Computed values

Q: What does r2SCAN+SOC give for Hf1 Ta5 W6(001) surface (Immm) (film 6.8 angstroms in thickness)?
A: The vacuum work function is 4.93 eV.

Task: estimate the DFT-HSE06 result for Br substituting for Se in a sheet of Ge2SeTe (under +0.75% of biaxial strain in its plane, 25% Br) (remark: doubtful).
Answer: vacuum work function 3.14 eV

Q: What does DFT-PBEsol give for Ca4 In1 Zn3(100) surface (I4/mmm) (film 5.2 angstroms in thickness)?
A: The vacuum work function is 3.00 eV.

Q: What does DFT-PBEsol give for Mg5 Zr4(101) surface (I4/mmm) (film 7.6 angstroms in thickness)?
A: The vacuum work function is 3.66 eV.